First-principles data

When TiSi (Cmmm) is calculated with LDA (VWN), the DOS near EF (about ±0.2 eV) is 0.566 states/eV per atom.
When Ga1 In1 Te4 Zn1 (C2) is calculated with PET-OMat-S (machine-learned potential), the min. optical phonon freq. at Γ (imag. as negative) is 54.25 cm-1.
We ran DFT-PBEsol on Pt1 Si1 Ti1 (F-43m) and found that its a-axis lattice constant is 5.839 angstrom, its mass per unit volume is 9.041 g/cc and its average nearest-neighbour interatomic distance is 2.529 angstrom.
When ordered Ga0.125Al0.875N (Pmm2) is calculated with DFT-HSE06, the theoretical electronic band gap is 4.46 eV.
We ran DFT-PBEsol on Co1 Mg1 O2 (R-3m) and found that its volume is 9.2 Å^3/atom.
We ran DFT-PBE on alpha-Ge3N4 (uniaxial strain ∥ [0001]: +1%) and found that its a-axis lattice constant is 8.278 angstrom, its unit cell dimension c is 6.060 angstrom, its mass per unit volume is 5.059 g/cc, its average nearest-neighbour interatomic distance is 1.853 angstrom, its smallest first-neighbour distance of germanium is 1.848 angstrom and its largest Ge–ligand distance in the first coordination shell is 1.873 angstrom. As measured, unstrained Ge3N4 (α, P31c) has a = 8.202, c = 5.941 Å and a density of 5.25 g/cm³.
When V1 Zn3 (Pm-3m) is calculated with SCAN, the DOS near EF (about ±0.2 eV) is 0.438 states/eV per atom and the mean Fermi velocity ⟨vF⟩ is 3.997 10⁵ m/s.
We ran DFT-r2SCAN on Ge2 Si2 Ta1 Ti1 (C2) and found that its E_form is -0.36 eV/atom.